Computed values

At the GGA-PBE level, $\mathrm{Se_{Br}}$ (site 1 of 2) in Li$_3$Cl$_2$Br (No. 156) (12.5% Se-doped) shows a lattice parameter a of 3.999 angstrom, a c-axis length of 19.57 angstrom, a ⟨d⟩ from the doped site to its 4 NNs of 2.572 angstrom and a change in average atomic volume of -0.040 %.

According to GGA-PBE, $\mathrm{N_{O}}$ (site 3 of 6) in MgZn$_2$O$_3$ (No. 156) (16.7% N-doped) has a lattice parameter a of 3.283 angstrom, a c-axis length of 16.09 angstrom, a ⟨d⟩ from the doped site to its 4 NNs of 2.038 angstrom and a change in average atomic volume of 1.553 %.

According to PBE+D3(BJ), bismuth telluride (Bi$_2$Te$_3$) (No. 166) has a lattice parameter a of 4.378 angstrom, a c-axis length of 30.20 angstrom, a density of 7.956 g/cm3, a mean NN distance of 3.100 angstrom and an average interlayer distance d of 10.07 angstrom. In experiments on Bi2Te3 (R-3m), a = 4.38 Å (trigonal) and the density is 7.73 g/cm³ (298 K).

At the GGA-PBEsol level, AlInN$_2$ (No. 123) shows a lattice parameter a of 3.115 angstrom, a c-axis length of 4.406 angstrom, a density of 6.597 g/cm3, a mean NN distance of 2.202 angstrom and a min. internuclear distance of 2.202 angstrom.

At the GGA-PBEsol level, palladium ditelluride (PdTe$_2$) (No. 205) shows a lattice parameter a of 6.576 angstrom, a density of 8.446 g/cm3, a mean NN distance of 2.716 angstrom and a min. internuclear distance of 2.716 angstrom. When PdTe2 (CdI2 type, P-3m1) is measured, the density is 8.29 g/cm³ (polycrystal).

At the GGA-PBEsol level, LiCoAs (No. 129) shows a lattice parameter a of 3.691 angstrom and a c-axis length of 6.068 angstrom.

According to GGA-PBE, $\mathrm{Hg_{In}}$ in Sc$_3$InN$_4$ (No. 139) (1 out of 4) has a lattice parameter a of 4.559 angstrom, a c-axis length of 9.247 angstrom, a ⟨d⟩ from the doped site to its 6 NNs of 2.388 angstrom and a change in average atomic volume of 0.702 %.

At the GGA-PBE level, Al substituting for Zn (site 1 of 3) in CdZn3O4 (P3m1) (8.33% Al) shows a lattice parameter a of 3.339 angstrom, a c-axis length of 11.11 angstrom, a ⟨d⟩ from the doped site to its 4 NNs of 1.829 angstrom and a change in average atomic volume of -0.490 %.

At the PBE+D3(BJ) level, $\mathrm{Sb_{S}}$ (next to 3 W) in TaWS$_4$ (No. 187) (1 out of 16) shows a lattice parameter a of 3.241 angstrom, a c-axis length of 12.07 angstrom, a ⟨d⟩ from the doped site to its 3 NNs of 2.779 angstrom and a change in average atomic volume of 1.183 %.

At the GGA-PBEsol level, V2CP MAX phase (P63/mmc) shows a lattice parameter a of 3.034 angstrom and a c-axis length of 10.81 angstrom. In the lab, it shows a = 3.077, c = 10.91 Å (H-phase).

According to GGA-PBE, $\mathrm{Au_{Ru}}$ in MoRu (No. 187) (1 out of 18) has a lattice parameter a of 2.769 angstrom, a c-axis length of 4.459 angstrom, a ⟨d⟩ from the doped site to its 12 NNs of 2.799 angstrom and a change in average atomic volume of 0.568 %.

At the GGA-PBE level, $\mathrm{Cl_{O}}$ in tetragonal barium peroxide (10% Cl-doped) shows a lattice parameter a of 3.825 angstrom, a c-axis length of 7.974 angstrom, a d$_{avg}$ (doped site to nearest atom) of 2.493 angstrom and a change in average atomic volume of 13.00 %.